Task: estimate the r2SCAN+U result for orthorhombic TlFeO(CO3) (space group Pbcm).
Answer: formation energy from the elements -1.43 eV per atom

Task: estimate the r2SCAN+rVV10 result for triclinic AlZr2Se6 (space group P1).
Answer: formation energy from the elements -1.28 eV per atom

Q: What does r2SCAN+rVV10 give for triclinic Ca2Bi2(PO4)3Cl (space group P1)?
A: The formation energy from the elements is -2.51 eV per atom.

Q: What does PBEsol give for tetragonal LiFeRh4Al6 (space group P4/mmm)?
A: The formation energy from the elements is -0.81 eV per atom.

Task: estimate the r2SCAN+U+rVV10 result for orthorhombic Sn2VO6 (space group Amm2).
Answer: formation energy from the elements -2.11 eV per atom

Task: estimate the r2SCAN+U result for trigonal ScTiOsO6 (space group P312).
Answer: formation energy from the elements -2.64 eV per atom

Task: estimate the r2SCAN result for hexagonal Ca2Gd2O5 (space group P6_3/mmc).
Answer: formation energy from the elements -3.36 eV per atom

Task: estimate the r2SCAN+rVV10 result for trigonal YAu3P2 (space group P-3m1).
Answer: formation energy from the elements -0.47 eV per atom

Q: What does r2SCAN+rVV10 give for monoclinic HfNb2O7 (space group C2/c)?
A: The formation energy from the elements is -3.19 eV per atom.

Q: What does r2SCAN+rVV10 give for Ta3Al3Bi4 (space group P3m1)?
A: The formation energy from the elements is -0.09 eV per atom.

Q: What does r2SCAN give for hexagonal Ti2Zn3Ge (space group P6_3/mmc)?
A: The formation energy from the elements is -0.29 eV per atom.

Q: What does r2SCAN give for monoclinic PtAu2O5 (space group P2/m)?
A: The formation energy from the elements is -0.08 eV per atom.

Task: estimate the r2SCAN result for trigonal Cu2C (space group P-3m1).
Answer: formation energy from the elements 0.02 eV per atom

Task: estimate the optB86b-vdW result for trigonal TiTl2 (space group P-3m1).
Answer: formation energy from the elements 0.29 eV per atom

Task: estimate the r2SCAN+rVV10 result for monoclinic Ca38Mn7Bi15N15 (space group C2/m).
Answer: formation energy from the elements -1.11 eV per atom

Q: What does r2SCAN give for tetragonal Mn7Pd9 (space group I4/mmm)?
A: The formation energy from the elements is -0.52 eV per atom.

Task: estimate the r2SCAN result for monoclinic CuTaTe3 (space group P2/m).
Answer: formation energy from the elements -0.26 eV per atom

Task: estimate the r2SCAN result for orthorhombic RbSrBr3 (space group Pnma).
Answer: formation energy from the elements -2.26 eV per atom

Q: What does r2SCAN give for rhombohedral Fe3Co3Zn2 (space group R-3m)?
A: The formation energy from the elements is -0.07 eV per atom.

Task: estimate the r2SCAN+rVV10 result for triclinic GaCrMoTe4 (space group P-1).
Answer: formation energy from the elements -0.31 eV per atom

Task: estimate the r2SCAN+U result for orthorhombic RbAgFeF6 (space group Cccm).
Answer: formation energy from the elements -2.31 eV per atom

Task: estimate the r2SCAN result for trigonal MnFe2Ni9 (space group P-3m1).
Answer: formation energy from the elements -0.17 eV per atom

Task: estimate the r2SCAN result for triclinic LaTiVO6 (space group P-1).
Answer: formation energy from the elements -3.20 eV per atom

Task: estimate the r2SCAN result for orthorhombic LaTa2NbN6 (space group Pnma).
Answer: formation energy from the elements -1.33 eV per atom

Q: What does r2SCAN give for rhombohedral NiMoN2 (space group R3m)?
A: The formation energy from the elements is -0.30 eV per atom.

Task: estimate the r2SCAN result for hexagonal HfTc4C5 (space group P6_3/mmc).
Answer: formation energy from the elements -0.02 eV per atom

Q: What does r2SCAN give for SrRh2Se4 (space group Pnma)?
A: The formation energy from the elements is -0.99 eV per atom.

Task: estimate the r2SCAN result for GaSi3N5 (space group Pm).
Answer: formation energy from the elements -1.09 eV per atom

Task: estimate the r2SCAN+rVV10 result for trigonal In2Ge3Sb2 (space group P3).
Answer: formation energy from the elements -0.04 eV per atom

Task: estimate the r2SCAN result for Sc3N (space group P63/mmc).
Answer: formation energy from the elements -1.09 eV per atom

Task: estimate the r2SCAN result for tetragonal V2Fe4BeSi (space group P4/mmm).
Answer: formation energy from the elements -0.26 eV per atom

Task: estimate the r2SCAN result for orthorhombic Be4SiO3N2 (space group Cmc2_1).
Answer: formation energy from the elements -2.32 eV per atom